{"compound": "rhombohedral BiGaSeTe2", "space_group": "R-3m, No. 166", "method": "rVV10", "density of states within about 0.2 eV of the Fermi level [states/eV per atom]": 0.154}
{"compound": "orthorhombic HfV2WN4", "space_group": "Pmm2, No. 25", "method": "HSEsol", "density of states within about 0.2 eV of the Fermi level [states/eV per atom]": 0.134}
{"compound": "W2IrNi", "space_group": "Pmm2", "system": "-1.5% uniaxial strain along [100]", "method": "HSE06", "density of states within about 0.2 eV of the Fermi level [states/eV per atom]": 0.469, "mean Fermi velocity [10⁵ m/s]": 5.582, "energy relative to the unstrained cell [meV/atom]": 5.106, "uniaxial stress, positive in tension [GPa]": -8.174}
{"compound": "orthorhombic VMo", "space_group": "Cmmm, No. 65", "system": "lattice parameters set to VAl values", "method": "LDA", "density of states within about 0.2 eV of the Fermi level [states/eV per atom]": 0.907, "mean Fermi velocity [10⁵ m/s]": 5.219}
{"compound": "orthorhombic Hf2CrN3", "space_group": "Immm, No. 71", "system": "(001) biaxial strain, ε_∥ = +1.5%, ε_⊥ = 0", "method": "OFR2", "density of states within about 0.2 eV of the Fermi level [states/eV per atom]": 0.279, "spin polarisation near the Fermi level [%]": -18.36, "largest spin moment on one atom [μB]": 2.729}
{"compound": "TiTaNbRu3", "space_group": "P3m1", "method": "SOGGA", "density of states within about 0.2 eV of the Fermi level [states/eV per atom]": 1.192}
{"compound": "tetragonal CdCuGe2P4", "space_group": "I-4, No. 82", "method": "HLE17", "density of states within about 0.2 eV of the Fermi level [states/eV per atom]": 0.540}
{"compound": "tetragonal SrMgCuSi2", "space_group": "I-4m2, No. 119", "system": "lattice parameters set to SrMgAuSi2 values", "method": "LDA", "density of states within about 0.2 eV of the Fermi level [states/eV per atom]": 0.239}